Calculated properties

Formula & Symmetry & Method & Result \\
\hline
RhPtCuGa & F-43m & r²SCAN & NN Pt–Cu separation 2.59 Å; NN Pt–Ga separation 2.59 Å; NN Rh–Cu separation 2.59 Å \\
Ra2TiTaO6 & I4/mmm & r2SCAN+U & NN Ta–O separation 2.00 Å; NN Ti–O separation 2.01 Å; NN Ra–O separation 2.91 Å \\
Ga1 La4 O1 Zn1 & Cmcm & r²SCAN & NN La–O separation 2.52 Å; NN La–Zn separation 2.94 Å; NN La–Ga separation 2.99 Å \\
In4 La5 & C2/m & r²SCAN & shortest In–In bond length 2.96 Å; NN La–In separation 3.32 Å \\
O6 Sr2 Ta1 Tl1 & P2$_1$/c & r²SCAN & NN Ta–O separation 1.99 Å; NN Tl–O separation 2.25 Å; NN Sr–O separation 2.49 Å \\
Ba1 Mo1 O3 & Cm & r2SCAN+U & NN Mo–O separation 1.97 Å; NN Ba–O separation 2.88 Å \\
Au1 Li2 Sn2 & I4$_1$/amd & r²SCAN & NN Li–Au separation 2.72 Å; NN Au–Sn separation 2.75 Å \\
Fe1 Mo1 Ta1 & P4/nmm & r²SCAN & shortest Fe–Fe bond length 2.59 Å; NN Ta–Fe separation 2.65 Å; shortest Mo–Mo bond length 2.69 Å \\
K3 S8 Sn1 Y3 & R$\bar{3}$m & r2SCAN+rVV10 & NN Sn–S separation 2.61 Å; NN Y–S separation 2.73 Å; NN K–S separation 3.16 Å \\
(NH$_3$OH)C$_3$H$_2$O$_2$N$_9$ & P1 & r2SCAN+rVV10 & NN H–O separation 1.00 Å; NN H–N separation 1.02 Å; NN O–N separation 1.24 Å; shortest N–N bond length 1.28 Å; NN C–N separation 1.32 Å \\
La1 Mn3 O12 Ra4 & R$\bar{3}$m & r2SCAN+U & NN Mn–O separation 1.83 Å; NN La–O separation 2.34 Å; NN Ra–O separation 2.93 Å \\
Mo3 Rb1 Se3 & P6$_3$/m & r²SCAN & NN Mo–Se separation 2.63 Å; NN Rb–Se separation 3.61 Å \\